Simulation summary

We ran SevenNet-l3i5 (machine-learned potential) on Ti2V2W in R-3m and found that its bulk modulus B is 173 GPa. We ran DFT (PBEsol) on AsAuPb in P3m1 and found that its bulk modulus B is 69 GPa.